{"compound": "Cs3ReH6", "space_group": "Fm-3m, no. 225", "method": "GGA-PBEsol", "magnetic moment per atom [Bohr magnetons per atom]": 0.20}
{"compound": "CrAuTe4", "space_group": "P2/m, no. 10", "method": "mTASK", "magnetic moment per atom [Bohr magnetons per atom]": 0.00}